Calculated properties

We ran r2SCAN+U on potassium tetrafluoronickelate(II) (I4/mmm, No. 139) and found that its field gradient Vzz (K) is -0.70 ×10²¹ V/m², its field gradient's asymmetry (K) is 0.00, its quadrupole coupling size (K) is 1.02 MHz, its highest NQR line (K) is 0.508 MHz, its field gradient Vzz (Ni) is -2.09 ×10²¹ V/m² and its field gradient's asymmetry (Ni) is 0.00.

We ran r2SCAN on InGa3Sn (P-1, No. 2) and found that its shear modulus is 9.2 GPa, its Young's modulus is 25.7 GPa, its Poisson ratio is 0.40, its density is 6.64 g/cm³, its hydrostatic bulk modulus is 33.2 GPa and its universal anisotropy index is 28.

We ran r2SCAN+rVV10 on Cs6CaCl8 (R-3) and found that its formation energy is -2.42 eV per atom.

We ran r2SCAN on Cu15Ga (P4/mmm, No. 123) and found that its mean Bader charge (Cu) is -0.02 e and its mean Bader charge (Ga) is 0.26 e.